Hf4Ni3Ir (Pm)
functional: r2SCAN
mean Bader charge (Hf): 1.56 e
mean Bader charge (Ni): -1.34 e
mean Bader charge (Ir): -2.21 e

Y4CO (P2/m)
functional: r2SCAN+rVV10
mean Bader charge (Y): 1.07 e
mean Bader charge (C): -2.46 e
mean Bader charge (O): -1.57 e

MoPd2Zn (P4/mmm)
functional: r2SCAN
mean Bader charge (Mo): 0.68 e
mean Bader charge (Pd): -0.54 e
mean Bader charge (Zn): 0.41 e

BaMg11Ag (C2/m)
functional: r2SCAN
mean Bader charge (Ba): 1.01 e
mean Bader charge (Ag): -4.01 e

Y9Ga5S21 (R3)
functional: r2SCAN
mean Bader charge (Y): 2.06 e
mean Bader charge (Ga): 1.32 e
mean Bader charge (S): -1.20 e

MgInSi (P2_1/m)
functional: r2SCAN
mean Bader charge (Mg): 1.56 e
mean Bader charge (In): -0.48 e
mean Bader charge (Si): -1.08 e

EuNiO3 (Pnma)
functional: r2SCAN+U
mean Bader charge (Eu): 2.08 e
mean Bader charge (Ni): 1.44 e
mean Bader charge (O): -1.17 e

La2TiRh3As4 (P-4m2)
functional: r2SCAN
mean Bader charge (La): 1.57 e
mean Bader charge (Ti): 1.33 e
mean Bader charge (Rh): -0.64 e
mean Bader charge (As): -0.64 e

Ba3FeF9 (Pnma)
functional: r2SCAN+U
mean Bader charge (Ba): 1.74 e
mean Bader charge (Fe): 2.12 e
mean Bader charge (F): -0.81 e

Zr2BSe (R-3m)
functional: r2SCAN
mean Bader charge (Zr): 1.71 e
mean Bader charge (B): -2.12 e
mean Bader charge (Se): -1.30 e

Ra3ThTe7 (Imm2)
functional: r2SCAN+rVV10
mean Bader charge (Ra): 1.44 e
mean Bader charge (Th): 2.04 e
mean Bader charge (Te): -0.91 e

Y3Mg7Ir4 (C2/m)
functional: r2SCAN
mean Bader charge (Y): 1.65 e
mean Bader charge (Mg): 1.39 e
mean Bader charge (Ir): -3.67 e

La2ZnAl (Fm-3m)
functional: r2SCAN
mean Bader charge (La): 1.11 e
mean Bader charge (Zn): -0.87 e
mean Bader charge (Al): -1.35 e

W2MnFe5B2 (P4/mbm)
functional: r2SCAN
mean Bader charge (W): 0.71 e
mean Bader charge (Mn): 0.33 e
mean Bader charge (Fe): -0.06 e
mean Bader charge (B): -0.72 e

Cs2Rb2RhO4 (C2/m)
functional: r2SCAN
mean Bader charge (Cs): 0.81 e
mean Bader charge (Rb): 0.83 e
mean Bader charge (Rh): 1.26 e
mean Bader charge (O): -1.13 e

Tl2ScPuSe4 (P2/m)
functional: r2SCAN+rVV10
mean Bader charge (Tl): 0.56 e
mean Bader charge (Sc): 1.80 e
mean Bader charge (Pu): 1.69 e
mean Bader charge (Se): -1.16 e

BaCaGa3 (Cmcm)
functional: r2SCAN
mean Bader charge (Ba): 1.21 e
mean Bader charge (Ca): 1.37 e
mean Bader charge (Ga): -0.86 e

YAu2Bi (Fm-3m)
functional: r2SCAN
mean Bader charge (Y): 1.81 e
mean Bader charge (Au): -1.00 e
mean Bader charge (Bi): 0.19 e

Sr2Ag5Ga5 (Pmmm)
functional: r2SCAN
mean Bader charge (Sr): 1.38 e
mean Bader charge (Ag): -0.42 e
mean Bader charge (Ga): -0.13 e

Mn3Ni2RhAs3 (Amm2)
functional: r2SCAN
mean Bader charge (Mn): 0.93 e
mean Bader charge (Ni): -0.04 e
mean Bader charge (Rh): -0.50 e
mean Bader charge (As): -0.74 e

Mg2Au5Al (Pbam)
functional: r2SCAN
mean Bader charge (Mg): 1.64 e
mean Bader charge (Au): -1.04 e
mean Bader charge (Al): 1.92 e

Sc4RuCu3 (P4/mmm)
functional: r2SCAN
mean Bader charge (Sc): 1.49 e
mean Bader charge (Ru): -1.76 e
mean Bader charge (Cu): -1.40 e

Ca2ZnSi3 (Fmmm)
functional: r2SCAN
mean Bader charge (Ca): 1.37 e
mean Bader charge (Zn): -0.39 e
mean Bader charge (Si): -0.78 e

C11H16Cl4 (P2_1)
functional: r2SCAN+rVV10
mean Bader charge (C): 0.05 e
mean Bader charge (H): 0.03 e
mean Bader charge (Cl): -0.24 e

CoReO4 (Cmmm)
functional: r2SCAN+U
mean Bader charge (Co): 1.51 e
mean Bader charge (Re): 2.84 e
mean Bader charge (O): -1.09 e

Na3TcO5 (P3_121)
functional: r2SCAN
mean Bader charge (Na): 0.89 e
mean Bader charge (Tc): 2.64 e
mean Bader charge (O): -1.06 e

Cu3Au4Ga (Pmma)
functional: r2SCAN
mean Bader charge (Cu): 0.35 e
mean Bader charge (Au): -0.45 e
mean Bader charge (Ga): 0.74 e

Ca5Au12Al2 (C2/m)
functional: r2SCAN
mean Bader charge (Ca): 1.43 e
mean Bader charge (Au): -0.90 e
mean Bader charge (Al): 1.85 e

Ba2SiAs3 (Cmce)
functional: r2SCAN+rVV10
mean Bader charge (Ba): 1.35 e
mean Bader charge (Si): 1.03 e
mean Bader charge (As): -1.24 e

Ti4Te5S (C2/m)
functional: r2SCAN
mean Bader charge (Ti): 1.44 e
mean Bader charge (Te): -0.80 e
mean Bader charge (S): -1.76 e

ScRuIrSi2 (I-4m2)
functional: r2SCAN
mean Bader charge (Sc): 1.69 e
mean Bader charge (Ru): -1.10 e
mean Bader charge (Ir): -2.01 e
mean Bader charge (Si): 0.71 e

Ti2Pd3Ag (P4/mmm)
functional: r2SCAN
mean Bader charge (Ti): 1.51 e
mean Bader charge (Pd): -0.99 e
mean Bader charge (Ag): -0.04 e